Computed values

Q: What does r2SCAN+rVV10 give for an SnS-type monolayer of Ge2STe (Ge and S above, Ge and Te below) (initialized with a polar distortion and relaxed) (remark: not checked against measurements; another form is lower than the polar one)?
A: The length of the shortest Ge–S bond at the 5-coordinated Ge site is 2.36 Å, the longest Ge-S distance for 5-coordinate Ge is 3.57 Å, the length of the shortest Ge–Te bond at the 5-coordinated Ge site is 2.74 Å and the longest Ge-Te distance for 5-coordinate Ge is 3.28 Å.